First-principles data

La<sub>3</sub>Pt<sub>3</sub>P<sub>2</sub>, (001)-oriented film, about 8 Å thick, orientation given in the ordered crystal's axes, with silver in place of the outermost platinum
functional: rMS-RPBEl
mean density of states in a window of roughly ±0.2 eV centred on E<sub>F</sub>: 0.606 states/eV per atom

MnFe<sub>3</sub>Pt in Fmm2
functional: MVS
remark: doubtful: the cells may differ in a second way, such as a distortion that only some of them made, so their differences needn't come from the stated change
magnetic moment: 2.49 Bohr magnetons per atom

Sc<sub>2</sub>CoSiGe in C2/m
functional: PET-OMat-S (machine-learned potential)
V/N: 16.6 Å3/atom

Ca<sub>2</sub>CrNbO<sub>6</sub> in P2<sub>1</sub>/c, neutral niobium vacancy defect (Vac<sub>Nb</sub>), 40-atom simulation cell
functional: SOGGA
remark: not the ground state
total spin moment m<sub>s</sub> of the cell: 7 Bohr magnetons
maximum site-projected spin moment: 1.863 Bohr magnetons

Hf<sub>3</sub>Zr<sub>3</sub>In in P6<sub>3</sub>/m, neutral hafnium vacancy defect (Vac<sub>Hf</sub>), 28-atom supercell, referenced to the pure elements
functional: SevenNet-l3i5 (machine-learned potential)
E<sub>f</sub>: 1.46 eV

cadmium oxide(11-20) surface in P6<sub>3</sub>/mmc, 9.6 Å thick layer
functional: HSE06
computed band gap: 1.41 eV
measured: bulk CdO (Fm-3m): optical gap = 2.3 eV

IrGaO<sub>4</sub> in I4<sub>1</sub>md
functional: PBEsol
B<sub>0</sub>: 240 GPa

Zr<sub>3</sub>Ti<sub>2</sub>NbN<sub>6</sub> in P3m1, vanadium substitutional on niobium, 1/4 substitution
functional: r2SCAN
unit-cell parameter a: 3.139 angstrom
c lattice constant: 15.37 angstrom
lattice volume change on a per-atom basis: -0.437 %